Computed values

## [Pd(OH)₃(H₂O)₃]+ in aqueous media, octahedrally coordinated, singlet spin state
B3LYP-D4/C-PCM with no outer waters results
Pd–OOH distance: 1.927 Å
Pd–O(water) bond distance: 2.114 Å